Calculated properties

Calculations on Fe5Si2B in I4/mcm, #140 (element: Fe) with r2SCAN, calibrated yield a Mössbauer isomer shift (IS) of iron-57 of 0.24 mm/s.